Computed values

With rev-vdW-DF2//r²SCAN+rVV10, we obtain for Ta(NtBu)(NMe2)3 adsorbed on hydroxylated α-Al2O3(0001), with 15.3 bridging OH per nm² (intact molecule, surface coverage 0.73 nm^-2) (remark: not checked against measurements) an adsorption energy, defined as E(adsorbate/surface) − E(surface) − E(free adsorbate) of -0.89 eV.
Calculations on adsorption structure of Si2Cl6 on bare, non-hydroxylated β-Ga2O3(010) (intact molecule, surface coverage 0.73 nm^-2) with HSE06-D3//r²SCAN+rVV10 (remark: not checked against measurements; partly dissociated, with a bond stretched by over 18%; the surface is metastable, as it has a lower form; at best metastable, as a reacted form is lower in r2SCAN+rVV10) yield an adsorption energy, defined as E(adsorbate/surface) − E(surface) − E(free adsorbate) of -3.25 eV.